Simulation summary

Calculations on a slab model of the orthorhombic Pca21 Hf<sub>0.5</sub>Zr<sub>0.5</sub>O<sub>2</sub> (101) surface (free-standing, 6 cation layers) (bare faces, alternately stacked Hf and Zr planes, polar direction parallel to c) with r²SCAN+rVV10 (remark: not checked against measurements) yield a polar displacement in the film's middle as a share of the bulk's (along the bulk's direction) of 46 %, a polar displacement of the cations relative to the anions in the film's middle (in-plane magnitude) of 0.142 Å and a polar displacement of the cations relative to the anions in the film's middle (toward the positive face) of 0.049 Å. With r²SCAN+rVV10, we obtain for a slab model of the orthorhombic Pca21 ZrO<sub>2</sub> (110) surface (free-standing, 8 cation layers) (polar axis along c, under +3% biaxial strain, clean surfaces) (remark: not checked against measurements) a polar displacement in the film's middle as a share of the bulk's (along the bulk's direction) of 98 %, a polar displacement of the cations relative to the anions in the film's middle (in-plane magnitude) of 0.241 Å and a polar displacement of the cations relative to the anions in the film's middle (out-of-plane magnitude) of 0.000 Å.